initially bare a-InGaZnO4 after replacement of 7.7 O/nm² with F (2 F per O replaced), removal of one surface atom as InF3(g), A = 1.16 nm² per surface cell / RPBE//r²SCAN+rVV10 (remark: not checked against measurements; a rebuilt layer, which a real surface needn't reach; an upper bound; one patch of a glass that a learned potential made) / removal energy of the most easily removed site found, with surface species providing any ligands 3.23 eV
initially bare diamond(100), with symmetric dimers (2×1), after adsorbing 15.8 H per nm², removal of one surface atom as CH4(g), 1.01 nm² cell / RPBE//r²SCAN+rVV10 (remark: not checked against measurements; an upper bound; r2SCAN+rVV10's magnetism here may be an artefact) / removal energy of the most easily removed site found, with surface species providing any ligands 7.75 eV
clean TiN(100) surface after uptake of 2.8 O atoms/nm², removal of one surface atom as TiO2(g), A = 0.71 nm² per surface cell / r²SCAN+rVV10 (remark: not checked against measurements; a rebuilt layer, which a real surface needn't reach; an upper bound) / removal energy of the most easily removed site found, with surface species providing any ligands 6.68 eV
initially bare Ge(100), with buckled dimers (p(2×2)), after adsorbing 6.3 N per nm², removal of one surface atom as Ge(g), 1.28 nm² cell / rev-vdW-DF2//r²SCAN+rVV10 (remark: not checked against measurements; a rebuilt layer, which a real surface needn't reach; an upper bound) / removal energy of the most easily removed site found, with surface species providing any ligands 5.10 eV